When an O atom (bonded to 1 In, 1 Ga and 2 Zn at 1.84 to 2.29 Å) in InGaZnO4 in the amorphous state (pristine, quenched model 7) is calculated with r2SCAN with semicore states (remark: such values missed their lab check; a learned potential made the glass), the ¹⁷O quadrupole coupling C_Q (eQV_zz/h) is -2.62 MHz. We ran ωB97M(2)//PBE0-D3(BJ) on the gas-phase reaction Ir(iPr-amd)(CO)2 + NH3 → Ir(NH2)(CO)2 + HiPr-amd (iPr-amd: N,N'-diisopropylacetamidinato) (remark: not checked against measurements; the saddle lies below the separated products; the barrier from the reactants' complex may be much higher) and found that its apparent enthalpy barrier of the single step at 298 K, relative to infinitely separated reactants is 10.6 kJ/mol. When TiF4 adsorbed on Si-terminated TiSi2(111) (Strukturbericht C54) is calculated with optB88-vdW//rev-vdW-DF2 (remark: the same calculation in rev-vdW-DF2 missed its lab check on binding energies), the harmonic free energy of adsorption at 10 Pa and 200 °C is 0.78 eV, the harmonic free energy of adsorption at 10 Pa and 300 °C is 0.99 eV and the harmonic free energy of adsorption at 10 Pa and 400 °C is 1.20 eV. When the reaction Al(CH3)2* + TiF4* → Al(CH3)2F* + TiF3* on Al-terminated γ-TiAl(110) is calculated with rev-vdW-DF2, the dTS(Ti-F), breaking bond is 2.70 angstrom, the forming Al-F bond distance at the TS is 2.00 angstrom, the magnitude of the imaginary frequency at the transition state in the rigid-slab approximation is 70 1/cm, the net adsorbate charge at the transition state from Bader analysis is -2.13 e and the zero-point energy correction to the forward activation energy is -0.01 eV. When a C atom (in C2H5; bonded to 3 H and C) of reacted AlEt3 (split into C4H10Al (on O) and C2H5 (on Si)) on dried amorphous SiO2 substrate with exposed, strained silicon sites and 1.4 × 10¹⁴ free OH groups per cm² (surface concentration Γ = 0.69 nm⁻²) is calculated with r2SCAN ΔSCF on r2SCAN+rVV10 geometries (remark: its lab check passed, but had no case like this; one small patch, and a learned potential made the glass; the surface is metastable, as it has a lower form; other products may be lower), the C 1s XPS peak position on a binding-energy scale zeroed at the adsorbate-free surface's vacuum level and calibrated with one measured line is 290.63 eV. We ran r2SCAN with semicore states on a Zn atom (bonded to 4 O at 1.86 to 2.03 Å) in a-In–Ga–Zn–O with cation ratio In:Ga:Zn = 1:1:4 (pristine, quenched model 2) (remark: such values missed their lab check; a learned potential made the glass) and found that its ⁶⁷Zn C_Q is -22.3 MHz. When the gas-phase reaction BiH2(vinyl) → BiH2 + vinyl is calculated with ωB97M(2)//PBE0-D3(BJ) (remark: not checked against measurements), the bond dissociation enthalpy (BDE) at 298 K is 239.5 kJ/mol. When a C atom (bonded to H and 2 C, and to Ru of the surface; one of 5 alike) of intact adsorbed benzaldehyde on adsorbate-free Ru(0001) (surface concentration Γ = 0.99 nm⁻²) is calculated with RPBE ΔSCF on r2SCAN+rVV10 geometries (remark: not checked against measurements), the core-level C 1s binding-energy shift (relative to C bonded to H and 2 C in gaseous benzaldehyde, 1.39 and 1.39 Å from its heavy neighbours, after adding the adsorbate-free surface's work function) is -1.49 eV.